Simulation summary

[DFT (PBEsol)] Ga4Sc5 (space group C2/m): D(E) averaged from about 0.2 eV below to about 0.2 eV above E_F = 0.746 states/eV per atom, arithmetic mean of the Voigt and Reuss shear moduli = 36.09 GPa, E_Hill = 93.74 GPa, VRH Poisson's ratio = 0.299, longitudinal wave velocity of the polycrystalline aggregate = 5.072 km/s, aggregate shear-wave velocity V_S = 2.717 km/s
[rVV10] TaTe2 (space group Fmm2): D(E) averaged from about 0.2 eV below to about 0.2 eV above E_F = 0.968 states/eV per atom, mean Fermi velocity ⟨v_F⟩ = 2.494 10⁵ m/s
[DFT-LDA] SnSc4SbTe2 (space group P2/m), keeping the Sc4SnAsTe2 lattice: D(E) averaged from about 0.2 eV below to about 0.2 eV above E_F = 0.342 states/eV per atom
[mBEEF] Cu7Au3 (space group C2/m): D(E) averaged from about 0.2 eV below to about 0.2 eV above E_F = 0.269 states/eV per atom